We ran a mean-field microkinetic model on rev-vdW-DF2 (worse than guessing on published processes) on Cu deposition on the (111) face of Cu via thermal ALD half-cycles of Cu(acac)2 and (CH3)3CNH2 (doses: 10 Pa for 2 s then 100 Pa for 10 s, with 5 s purges, acac: acetylacetonate) (remark: this model missed its lab check; the precursor already loosens a ligand as it lands; the model has no sink for the precursor's carbon, so any that stays limits growth; no growth of Cu; that may be false, as this functional puts deposition too far uphill) and found that its net number of Cu atoms deposited per unit area per cycle at 100 °C is 0.0073 atoms/nm² and its net number of Cu atoms deposited per unit area per cycle at 200 °C is 0.00 atoms/nm².